Computed values

[r²SCAN+rVV10] K2BaBr6 (P-1): average electron effective mass = 6.70 m_e
[r²SCAN+U] monoclinic Ca4Fe3CrO10 (P21/c): average electron effective mass = 20.00 m_e